Simulation summary

2H-tungsten disulfide, H_i–Mo_W complex, 2H polytype, at the measured lattice, charge -1, Cs symmetry, local vibrational mode: the highest of 4, mainly a stretch of S-H; HSE06 (remark: rough, as the stretch pulls hard on its neighbours); vibrational frequency in the harmonic approximation 1882 cm^-1